Computed values

formula & space group & case & method & remark & result \\
\hline
Al1 N1 & - & substitutional magnesium impurity at the aluminum site complexed with a substitutional calcium impurity at the aluminum site, in its lowest form at each charge & HSE & the spin is unsure; not checked against measurements & relaxation volume (charge +1, Fermi level at the valence band top) 17.0 Å³; relaxation volume (charge +1, Fermi level at the conduction band bottom) 24.0 Å³; slope of the formation energy with tensile biaxial strain in the (001) plane (charge +1, Fermi level at the valence band top) -317 meV/%; slope of the formation energy with tensile strain under uniaxial stress along [100] (charge +1, Fermi level at the valence band top) -113 meV/% \\
h-BN & - & nitrogen-on-boron antisite defect complexed with a nitrogen-on-boron antisite defect, at the measured lattice, charge -1, spin 1/2, about C1 symmetry, nucleus: N with 3 N at 1.40 to 1.46 Å, part of the defect, 2.74 Å from the atom with the most spin & r2SCAN on HSE06 geometries & a lower, rearranged state exists & quadrupole coupling eQVzz/h of ¹⁴N -7.89 MHz; net spin on the atom (in its Voronoi cell) 0.009 electrons \\
CH$_2$F$_2$ adsorbed on the Rh(100) surface & - & - & detailed balance with unit sticking on r2SCAN+rVV10//rev-vdW-DF2 & the same calculation in rev-vdW-DF2 missed its lab check on binding energies & log10 of the desorption rate constant in s⁻¹ (200 °C) 11.6; log10 of the desorption rate constant in s⁻¹ (300 °C) 12.0; log10 of the desorption rate constant in s⁻¹ (400 °C) 12.3 \\
hexagonal La2O3 & P-3m1 & Cr on La's site, net spin 1 μB at charge +2 and 2 μB at charge +1 & HSE & such energies were too low in their lab check & vertical emission energy if radiative (electron capture at charge +2) 2.60 eV; vertical photoionization energy (electron release from charge +1) 5.11 eV \\
H$_3$O⁺-mediated Si–O bond hydrolysis in Si(CH$_3$)(OH)$_2$–OSiH$_3$ (low-k SiCOH cluster model) in aqueous solution & - & 2 further explicit waters, etchant at 1 mol/L, associative path & LC-ωPBE-D3(BJ)/SMD//B3LYP-D4 & this method missed its lab check; the change with temperature is unreliable; probably too high, as the hydronium must stay beside the bond & log10 of the Eyring rate per bond in s⁻¹ (80 °C, 1 mol/L of etchant) -1.9; log10 of the Eyring rate per bond in s⁻¹ (160 °C, 1 mol/L of etchant) -0.8 \\
bulk FeF$_3$ crystal & R-3c & etch reaction FeF3(s) + Hacac(g) → FeF2(acac)(g) + HF(g) & RPBE//r2SCAN+rVV10 & only r2SCAN+rVV10 has a lab check's verdict & overall reaction energy per atom removed 0.55 eV \\
α-cristobalite SiO2(101) with 4.9 single silanols per nm² & - & Si atom (in C6H18ClInSbSi2; bonded to 3 C and Sb; one of 2 alike) of the adsorbed product of the step O-InCl2* + Sb(SiMe3)3 → O-InCl(Sb(SiMe3)2)* + SiMe3Cl (earlier: InCl3 monomer binds at O-H and loses Cl as HCl), coverage 0.61 per nm² & PBEsol ΔSCF on r2SCAN+rVV10 geometries & its lab check passed, but had no case like this; the product may have lower forms; less sure, as electrons probably drifted into a level that the hole pulls down & core-level Si 2p3/2 binding energy (from the vacuum level of the adsorbate-free surface, calibrated to one measured line) 105.74 eV; core-level Si 2p3/2 binding-energy shift (relative to the substrate's own line) -2.66 eV \\
gaseous MoCp2(OMe)2 & - & name: bis(cyclopentadienyl)dimethoxomolybdenum & G0W0@ωB97X-D3(BJ)//ωB97X-D3(BJ) & not checked against measurements & binding energy of occupied level 13 (counted from the highest, with levels of like energy grouped) 13.8 eV; binding energy of occupied level 14 (counted from the highest, with levels of like energy grouped) 14.2 eV; binding energy of occupied level 15 (counted from the highest, with levels of like energy grouped) 14.5 eV; binding energy of occupied level 16 (counted from the highest, with levels of like energy grouped) 17.8 eV; binding energy of occupied level 17 (counted from the highest, with levels of like energy grouped) 18.1 eV; binding energy of occupied level 18 (counted from the highest, with levels of like energy grouped) 18.6 eV \\